## MgSnBi2 (space group I-42d)
r2SCAN+rVV10 results
sunlight absorbed by an opaque piece: 58 %
daylight through a 10 nm film: 37 %
width of hyperbolic range: 0.00 eV
mean interband ε2 from 800 to 2500 nm: 11

## ScZr2Ru (space group Imm2)
r²SCAN results
permittivity at 633 nm (ε1): 2.4
permittivity at 633 nm (ε2): 26

## Ba2Cu2Cd2S5 (space group C2/m)
r²SCAN results
mean Bader basin volume (Ba): 25.8 Å³
mean Bader basin volume (Cu): 15.4 Å³
mean Bader basin volume (Cd): 18.6 Å³
mean Bader basin volume (S): 27.0 Å³

## TiFeB3 (space group Cmcm)
r²SCAN results
remark: metallic, and in good metals electrons carry most of the heat
bulk over shear modulus: 1.08
longitudinal sound speed: 9.93 km/s
transverse sound speed: 6.39 km/s
mean sound speed: 7.02 km/s
Debye temperature: 1029 K
minimum lattice thermal conductivity: 3.1 W/(m K)

## Ba2AuS (space group Pmmn)
r2SCAN+rVV10 results
states at Fermi level with spin-orbit coupling: 0.52 per eV per atom

## SrNi2Al5 (space group Immm)
r²SCAN results
bulk modulus: 84 GPa

## PbMnIrO6 (space group P-31c)
r2SCAN+U results
magnetic moment: 0.00 μB/atom

## Y5Rh4Ga (space group P4/mmm)
r²SCAN results
unscreened plasma energy of free electrons: 3.98 eV
lowest plasmon: 11.55 eV
plasmonic quality −ε1/ε2 at 633 nm: 0.36
sunlight absorbed by an opaque piece: 41 %
daylight through a 10 nm film: 40 %
width of hyperbolic range: 0.00 eV

## Mg3RhAg2 (space group P4/mmm)
r²SCAN results
reflectance (450 nm): 59 %
reflectance (550 nm): 71 %
reflectance (633 nm): 76 %
reflectance (650 nm): 77 %

## Ba2Ag2SeSF2 (space group P4mm)
r²SCAN results
hole mass (in the ab plane): 0.70 m_e

## Tl3PaU3S8 (space group R-3m)
r2SCAN+rVV10 shifted to the HSE06 gap results
refractive index at 589 nm (across c): 1.77
refractive index at 589 nm (along c): 2.64

## Sc4O (space group Cmce)
r²SCAN results
bulk modulus: 80 GPa

## hcp dysprosium
r²SCAN results
interband ε2 (3 eV): 12
interband ε2 (5 eV): 3.5

## YNb(PO4)2(SO4) (space group Cc)
r²SCAN results
mean Bader charge (Y): 2.39 e
mean Bader charge (Nb): 2.99 e
mean Bader charge (P): 3.90 e
mean Bader charge (S): 4.16 e
mean Bader charge (O): -1.45 e

## Rh6SnSb (space group Fm-3m)
r²SCAN results
mean Bader charge (Rh): -0.27 e
mean Bader charge (Sn): 0.90 e
mean Bader charge (Sb): 0.75 e

## I-Cu2MoS4 (space group I-42m)
r2SCAN+rVV10 results
field gradient Vzz (Cu): -1.56 ×10²¹ V/m²
field gradient's asymmetry (Cu): 0.95
quadrupole coupling size (Cu): 8.32 MHz
highest NQR line (Cu): 4.75 MHz
field gradient Vzz (Mo): 3.30 ×10²¹ V/m²
field gradient's asymmetry (Mo): 0.00

## BaPdPbSn2 (space group I4mm)
r²SCAN results
volume: 28.2 Å³/atom

## AgSbTe2 (space group P4/mmm)
r2SCAN+rVV10 results
bulk modulus: 60 GPa
experiment: AgSbTe2 (Fm-3m): bulk modulus 45 GPa

## CuZnAs2O7 (space group P21/c)
r²SCAN results
shear modulus: 41.7 GPa
Young's modulus: 111 GPa
Poisson ratio: 0.33
density: 4.89 g/cm³
hydrostatic bulk modulus: 95.9 GPa
universal anisotropy index: 1.1

## NiRhSn2 (space group Pnnm)
r²SCAN results
elastic constant (C44): 27.8 GPa
elastic constant (C55): 83.5 GPa
elastic constant (C66): 85.7 GPa

## Nb3NiAl3Ge2 (space group P-62m)
r²SCAN results
interband ε2 (3 eV): 17
interband ε2 (5 eV): 16

## Y3OsO7 (space group C2221)
HSE results
computed least direct gap: 2.42 eV

## Sc3SbS (space group C2/c)
r²SCAN results
states at Fermi level with spin-orbit coupling: 0.72 per eV per atom

## YMg4Ga2 (space group Cmmm)
r²SCAN results
permittivity at 633 nm (ε1): -7.7
permittivity at 633 nm (ε2): 28